We ran SCAN+rVV10 on a 2D sheet of magnesium manganese iodide (Mg₂MnI₆) (P3̄1m, #162) (1-layer slab) and found that its energy of cleavage is 0.16 J/m2. When a 2D sheet of chromium(III) oxychloride (Pmmn, #59) (2-layer) is calculated with r2SCAN+rVV10, the energy of cleavage is 0.25 J/m2. When a sheet of LiAlP2S6 (C2/c) (1 layer) is calculated with PET-OMat-S+D3(BJ) (machine-learned potential), the energy of cleavage is 0.30 J/m2. We ran rVV10 on a 2D sheet of InGeTe (R3̄m, #166) (1-layer slab) and found that its energy of cleavage is 0.35 J/m2. When a 2D sheet of ScSiTe₃ (P3̄1m, #162) (2-layer) is calculated with PET-OMat-S+D3(BJ) (machine-learned potential), the energy of cleavage is 0.40 J/m2. When a 2D sheet of Ga₃TeSeS (Cm, #8) (2-layer) is calculated with rVV10, the energy of cleavage is 0.32 J/m2. We ran r2SCAN+rVV10 on a sheet of HgGaTeI (P3m1) (3 layers) and found that its energy of cleavage is 0.29 J/m2. We ran rVV10 on a 2D sheet of copper tin bromide (Cu₂SnBr₆) (R3̄, #148) (1-layer slab) and found that its energy of cleavage is 0.30 J/m2. When a sheet of HfZrVS6 (R3) (2 layers) is calculated with rVV10, the energy of cleavage is 0.42 J/m2. When a 2D sheet of WMoSeTe₃ (Pmn2₁, #31) (1-layer slab) is calculated with r2SCAN+rVV10, the energy of cleavage is 0.37 J/m2. When a 2D sheet of lanthanum iodide (Cmcm, #63) (2-layer) is calculated with MACE-MPA-0+D3(BJ) (machine-learned potential), the energy of cleavage is 0.26 J/m2. When a 2D sheet of hafnium zirconium tin sulfide (Hf₂ZrSn₂S₁₀) (Cm, #8) (2-layer) is calculated with rVV10, the energy of cleavage is 0.37 J/m2. When a 2D sheet of C₂N₂H₅Cl (Cmc2₁, #36) (1-layer slab) is calculated with r2SCAN+D3(BJ), the energy of cleavage is 0.24 J/m2. When a 2D sheet of Mg₂BrI₃ (Pm, #6) (3-layer) is calculated with HSE06+D3, the energy of cleavage is 0.14 J/m2. We ran rVV10 on a sheet of NbSe2IBr (P-1) (4 layers) and found that its energy of cleavage is 0.34 J/m2. When a sheet of ZrS2IBr (P-1) (1 layer) is calculated with rev-vdW-DF2, the energy of cleavage is 0.22 J/m2.